DFT results

r2SCAN+SOC run on La2Sb(100) surface [P4/nmm], film thickness 9.2 Å finished: WF = 2.87 eV
HSE06 hybrid DFT run on Co2Pt2Ni7(100) surface [C2/m], film thickness 11.4 Å finished: WF = 4.49 eV
HSE06 hybrid DFT run on V7Rh(100) surface [I4/mmm], film thickness 4.2 Å finished: WF = 4.63 eV
vdW-DF-cx run on Ta2Nb2Mn(101) surface [I4/mmm], film thickness 12.4 Å finished: WF = 3.11 eV
r2SCAN meta-GGA run on DyCuOSe [P4/nmm], (101) surface, 3.5 Å film (remark: not the ground state; doubtful: the cell isn't fully relaxed) finished: WF = 3.94 eV
DFT (PBEsol) run on ScPtNiGa(10-10) surface [P63mc], film thickness 3.6 Å finished: WF = 3.83 eV
r2SCAN meta-GGA run on Zr2CSi(100) surface [Pmn21], film thickness 4.8 Å finished: WF = 3.45 eV
SG4 run on SrAu2ZnSn(100) surface [I-4m2], film thickness 8.8 Å finished: WF = 3.68 eV
r2SCAN meta-GGA run on LaAuGe [P-6m2], (11-20) surface, 8.8 Å film finished: WF = 3.56 eV
r2SCAN+SOC run on Ag3Zn4Al4(100) surface [P-1], film thickness 4.7 Å finished: WF = 4.33 eV
DFT (PBEsol) run on Mn2FeGa [F-43m], (110) surface, 6.0 Å film (remark: doubtful) finished: WF = 4.84 eV
HSE12s run on Y2FeC2 [C2/m], (001) surface, 11.3 Å film (remark: doubtful) finished: WF = 2.24 eV